compound & symmetry & system & functional & calculated smallest valence-to-conduction band gap at the same k-point [eV] \\
\hline
CuGeAsS & R3m & (11-20) surface plane, 9.6 Å slab & HSE12s & 1.084 \\